Within rev-vdW-DF2//r2SCAN+rVV10, InMe3 adsorbed on bare α-Al2O3(0001) (undissociated, 0.73 molecules/nm²) (remark: not checked against measurements; at best metastable, as a reacted form is lower in r2SCAN+rVV10) is found to have an electronic adsorption energy ΔE_ads, exothermic negative of -0.90 eV.
An S atom (in C2H5S; bonded to C, and to 4 Ta of the surface) of reacted EtSH (split into C2H5S (on Ta) and H (on Ta)) on adsorbate-free Ta(110) (coverage 0.81 × 10¹⁴ cm⁻²) was studied in RPBE ΔSCF on r2SCAN+rVV10 geometries (remark: not checked against measurements; other products may be lower), where its core-level S 2p3/2 binding-energy shift (relative to S bonded to H and C in gaseous EtSH, after adding the adsorbate-free surface's work function) equals -1.40 eV.
The Co_In defect in InN (indium nitride) was studied in DD-RSH-CAM, where its d_min(Co–N), q = 0 equals 1.99 Å and its Co displacement from the ideal lattice site, charge state 0 equals 0.01 Å.
A free-standing 1.88 nm thick (110) film of Nb in Im-3m (8 atomic layers, 300 K, current along [1-1-1]) was studied in r²SCAN (remark: not checked against measurements), where its ballistic conductance normalised to width equals 33.9 G₀/nm, its ballistic conductance per unit cross-sectional area equals 1.40 ×10¹⁵ S/m², its ballistic conductance per unit area normalised by its bulk value equals 0.756 and its conductivity normalised by its bulk value at the same constant τ equals 0.626.
Within r2SCAN+rVV10, SrSnO3 perovskite (film orientation (110), biaxial strain -2%, space group Pnma (No. 62)) (remark: not checked against measurements) is found to have an effective CN of Sn atoms of 6, a maximum deviation of tin from its ideal crystallographic position of 0.00 Å and a maximum deviation of oxygen from its ideal crystallographic position of 0.41 Å.
Within GGA-PBEsol, wurtzite-type AlN with strontium substituted on 8.33% and silicon on 8.33% of the cation sites (zero stress, one Al40Sr4Si4N48 special quasirandom structure (SQS), single-domain) (remark: the same calculation in r2SCAN+rVV10 missed its lab check) is found to have a piezoelectric modulus d33 of 6.1 pm/V, a piezoelectric modulus d31 of -2.6 pm/V, a piezoelectric modulus d15 of -4.7 pm/V and a d33,f of a substrate-clamped film along the c axis of 4.31 pm/V.
One Xe atom in F-doped silicon oxide (SiOF) with 7 at.% F (amorphous Si36F8O68 model) (single-cell bottleneck in a ring containing 7 silicon and 7 oxygen atoms, center-to-nearest-atom distance 2.47 Å in the pristine glass, closest approach 2.94 Å between Xe and O) was studied in PBE0-D3(BJ) on r2SCAN+rVV10 geometries (remark: not checked against measurements; the glass is a bond-switching model), where its energy barrier for permeation from the gas phase to the highest saddle point on the most favourable path through the glass equals 1.28 eV and its bottleneck energy of the easiest diffusion path through the glass, relative to the most stable site equals 1.63 eV.
the aqueous equilibrium [NbO(OH)4(H2O)]⁻ + H4SiO4 ⇌ [NbO(H3SiO4)(OH)3(H2O)]⁻ + H2O (ligand, in any protonation state: silicate) was studied in PBE0-D3(BJ)/SMD//B3LYP-D4 with no outer waters (remark: not checked against measurements, and ωB97M-V/SMD's mean absolute error on binding constants is 8.1 log units), where its base-10 logarithm of the equilibrium constant at 25 °C equals 4.6.
an isolated slab with 4 metal-atom layers built from bulk ferroelectric Pca21 Hf0.5Zr0.5O2 in the (001) orientation (polar axis along c, alternating Hf/Zr layers, uptake of 2 H2O per 26 Å² on each face, face polarity labels taken from the as-cut slab) was studied in PBEsol on r2SCAN+rVV10 geometries (remark: not checked against measurements), where its relative energy of the parent bulk polymorph, referenced to bulk monoclinic P21/c equals 55.8 meV per cation.
An In atom (with a share of the trapped electrons; neighbours O at 2.15, 2.17 and 2.18 Å; nearest metal Zn at 2.67 Å; 4.34 Å from the defect) at interstitial H (charge -1; as a hydroxyl; nearest metals In at 2.6 Å, In at 2.7 Å, In at 2.7 Å, Zn at 2.8 Å and Ga at 2.9 Å) in amorphous multicomponent oxide with In, Ga and Zn cations in a mole ratio of 5:1:6 was studied in LAK ΔSCF on r2SCAN geometries (remark: not checked against measurements; a learned potential made the glass; metals trap two of the electrons, and in HSE06 such forms are almost never as stable as charge +1; includes a lasting rearrangement of the glass; without the cell's charged background, about 0.2 eV higher per unit of positive charge), where its In 3d chemical shift in binding energy, referenced to the average of all In sites in the defect-free film equals -0.10 eV.
Within r²SCAN, an O atom (bonded to 1 In and 3 Ga; 3.30 Å from the defect) at an O vacancy (charge 0; the missing O was bonded to 3 In and 1 Ga; nearest metals Ga at 1.8 Å, In at 1.8 Å, In at 2.2 Å, In at 2.5 Å and Ga at 3.3 Å) in amorphous In-Ga oxide (In:Ga = 1:1) (remark: such values missed their lab check; a learned potential made the glass) is found to have a ¹⁷O quadrupolar coupling constant C_Q of -3.20 MHz and an electric-field-gradient (EFG) asymmetry η of 0.81.
Within ωB97M-V//ωB97X-D3(BJ), the dissociation of Co(CO)2(NO)(N2)⁺ into Co(CO)2(N2) and NO⁺ in the gas phase (remark: not checked against measurements; spin-contaminated) is found to have a dissociation energy D_0 of 3.71 eV.
Within r²SCAN, Ti substituting for Si at the (211) twin boundary in C11b WSi2 (most stable site, one solute atom per 0.85 nm²) is found to have a shortest Ti-Si distance from the solute of 2.60 Å, a shortest Ti-W distance from the solute of 2.69 Å, a Bader charge on the Ti solute atom of 1.33 e, a Hirshfeld magnetic moment on the Ti solute atom of 0.00 μ_B and a Voronoi volume of the Ti solute of 15.5 Å³.
the gas-phase dissociative electron attachment e⁻ + SeHPh → SePh⁻ + H was studied in PBE0-D3(BJ)//ωB97X-D3(BJ) (remark: not checked against measurements), where its thermochemical reaction threshold ΔE(0 K) equals 0.78 eV.
Within rev-vdW-DF2, Ag2 adsorbed on single-layer 1T-HfS2 (not reacted with the substrate) (remark: the same calculation in r2SCAN+rVV10 missed its lab check) is found to have an energy of the heaped or upright form less the flat-lying form of 0.11 eV.
Within HSE06 on r2SCAN geometries, a Zn atom (neighbours O at 1.89, 1.93, 2.05 and 2.19 Å; nearest metal In at 3.12 Å; 2.07 Å from the defect) at an O vacancy (charge +2; the missing O was bonded to 2 In, 1 Ga and 1 Zn; nearest metals Zn at 2.1 Å, In at 2.4 Å, Ga at 2.5 Å, In at 2.7 Å and Zn at 3.3 Å) in amorphous In-Ga-Zn oxide (In:Ga:Zn = 3:1:1) (remark: such values missed their lab check; a learned potential made the glass; includes a lasting rearrangement of the glass; the sign means little, as η is near 1) is found to have a ⁶⁷Zn NMR quadrupolar coupling parameter C_Q of 40.9 MHz and an electric-field-gradient (EFG) asymmetry η of 0.91.
Within LC-ωPBE, N_2O≡Si dangling bond near the Si(001)/Si4O5N2 interface (1.9 Å into the amorphous Si4O5N2 from interface 1, total charge 0, reaction: Si• + HF → Si-F + H) (remark: one path at one site in one model; the bonds that change differ from those named; the released atom ends up bonded, not free; may include a change elsewhere in the stack; not checked against measurements) is found to have an IS energy referenced to the separated reactants, neutral dangling bond and gas-phase HF of -0.24 eV, a transition-state energy relative to the isolated neutral dangling bond and gas-phase HF of 0.81 eV and a ΔE(∞), reactants and products each at infinite separation of -0.87 eV.
gaseous Nb(NtBu)Br3 (name: tribromo(tert-butylimido)niobium) was studied in ωB97M-V//ωB97X-D3(BJ) (remark: not checked against measurements), where its vertical ionisation energy (VIE) equals 9.72 eV, its first adiabatic ionization energy equals 9.26 eV, its vertical electron affinity EA_v equals 1.47 eV, its EA_adiab equals 2.01 eV and its first VDE of the corresponding monoanion equals 2.40 eV.
F_O–v_O in m-zirconia (charge +1, on the O site with 4 Zr at 2.15 to 2.27 Å and the O site with 3 Zr at 2.05 to 2.16 Å, atom: F with 3 Zr at 2.17 to 2.30 Å and 6 O at 2.50 to 2.80 Å, part of the defect) was studied in PBEsol ΔSCF on r2SCAN geometries (remark: such values missed their lab check, which had only other elements), where its F 1s core-level shift with respect to F_O in the +1 charge state equals -0.08 eV.
A C atom (in C4H10Ga; bonded to 2 H, C and Ga; one of 2 alike) of reacted GaEt3 (split into C4H10ClGa (with Cl from the slab, with no bond to the surface) and C2H5 (on Si)) on Si(100)-(2×1), with one Cl on each dimer atom (coverage 0.85 per nm²) was studied in r2SCAN ΔSCF on r2SCAN+rVV10 geometries (remark: its lab check passed, but had no case like this; other products may be lower), where its C 1s XPS peak position on a binding-energy scale zeroed at the adsorbate-free surface's vacuum level and calibrated with one measured line equals 288.83 eV.
Within PBE0-D3(BJ)//ωB97X-D3(BJ), the gas-phase DEA channel ZrCl2(OH) + e⁻ → ZrCl2 + OH⁻ (remark: not checked against measurements) is found to have a thermochemical reaction threshold ΔE(0 K) of 3.97 eV.
The Mo_C defect in cubic diamond (carbon) (Δμi = 0 for all elements, relative to the elemental phases) was studied in rev-vdW-DF2 with HSE06 band edges (remark: not converged with the cell's size; not checked against measurements), where its midgap formation energy equals 12.43 eV and its lowest-formation-energy charge state at midgap equals 0.00 e.
Hydrogen atoms inserted at random interstitial positions in Mo (molybdenum) in Im-3m (6.0 defects per 100 lattice sites) was studied in LDA on PBEsol geometries, where its g(EF), electronic density of states per atom at the Fermi level equals 0.63 states/(eV atom).
the reaction Al(N(CH3)2)2(iPr-amd)* → Al(N(CH3)2)(iPr-amd)* + N(CH3)2* on Al/Co-terminated CoAl(110) (iPr-amd: N,N'-diisopropylacetamidinate) was studied in r2SCAN+rVV10//rev-vdW-DF2 (remark: this method puts whole depositions too far uphill; the slab's lower magnetic state isn't used), where its reaction energy at infinite separation of the adsorbed species equals -1.07 eV.
the decomposition of adsorbed Ta(cyclo[CCHCHCHCH])(CO)4 to adsorbed Ta(CO)4 and adsorbed cyclo[CCHCHCHCH] on the silicon-terminated (10-12) surface of TaSi2 was studied in rev-vdW-DF2 (remark: this method puts whole depositions too far uphill; the surface itself rearranges), where its reaction energy at infinite separation of the adsorbed species equals -0.34 eV.
Within r2SCAN with semicore states, an In atom (bonded to 6 O at 2.09 to 2.48 Å) in amorphous In-Zn-O with In:Zn = 1:1 (defect-free quenched configuration #2) (remark: such values missed their lab check, which had only other elements; a learned potential made the glass) is found to have an indium-115 quadrupolar coupling C_Q of 347 MHz.
Within ωB97X-D3(BJ), gaseous B(OH) (name: hydroxoboron) is found to have a d(B–O) of 1.301 Å.
Within r2SCAN+rVV10, RuO4 adsorbed on a full inhibitor layer of trimethoxy(propyl)silane (bound by Si(nPr)(OMe)3 + H* → SiC5H13O2* + CH4O; 2.8 per nm²), less one molecule per cell, on amorphous SiO2 surface with an OH density of 4.1 nm⁻² (supercell area of 1.45 nm²) (remark: not checked against measurements; one patch of a glass that a learned potential made; the slab has a lower form) is found to have a ΔE_ads for the molecularly adsorbed state (negative = stable) of -0.69 eV.
Within r2SCAN on HSE06 geometries, interstitial H in 4H-SiC in P63mc (4H polytype, charge 0, spin 1/2, about C3v symmetry, nucleus: Si with 4 C at 1.88 to 1.89 Å, 2.48 Å from the atom with the most spin, mean of 3 alike) (remark: this charge is never the stable one) is found to have a spin-up minus spin-down electron count in the atom's Voronoi cell of 0.004 electrons.
The reaction [CHO2]* + HfCl4 → Cl* + [CHO2]HfCl3* at a full inhibitor layer of HCOOH (bound by HCOOH + OH* → CHO2* + H2O; 6.7 per nm²), less one molecule per cell, on amorphous HfO2 surface with an OH density of 6.7 nm⁻² (A = 1.19 nm², P = 10 Pa) was studied in transition-state theory on ωB97M-V//r2SCAN+rVV10 (remark: not checked against measurements; from a constrained structure, not a true saddle; in the adsorbed product the ligand only bridges to the surface; one patch of a glass that a learned potential made; other bonds change too; the product can fall back, so it assumes a further step that takes 1 s; with estimated vibrations), where its base-10 logarithm of the per-site net rate in s⁻¹ at 150 °C, assuming no competing reactions equals 0.2, its base-10 logarithm of the per-site net rate in s⁻¹ at 250 °C, assuming no competing reactions equals -0.7 and its base-10 logarithm of the per-site net rate in s⁻¹ at 350 °C, assuming no competing reactions equals -2.7.
The initial uptake of RuO4 after the inhibitor hexanethiol (100 Pa; a layer with a one-molecule gap in each cell wherever it stays) on Cu(111) (bare) versus SiOCH, represented by methylated amorphous SiO2 with 2.8 Si–CH3 and 1.4 OH per nm² (at 10 Pa precursor) was studied in transition-state theory on rev-vdW-DF2//r2SCAN+rVV10 (no better than guessing on published processes) (remark: this method missed its lab check on sticking probabilities; first steps on ideal surfaces, not a film's selectivity; one patch of a glass that a learned potential made; the slab may have a lower form; this approach missed its lab check on selectivity; uptake on Cu(111) is rough; uptake on SiOCH may be too low), where its log10 uptake rate on Cu(111) minus log10 uptake rate on SiOCH at 150 °C equals 13.8 and its log10 uptake rate on Cu(111) minus log10 uptake rate on SiOCH at 250 °C equals 11.9.
zinc at a Σ = 17 (410)[001] symmetrical tilt boundary in an fcc copper bicrystal (substitutional at a Cu site 1.9 Å from the GB plane, one solute per 0.79 nm²) was studied in r²SCAN (remark: this method missed its lab check), where its segregation energy relative to a substitutional site in bulk Cu (negative = favorable segregation) equals -0.01 eV.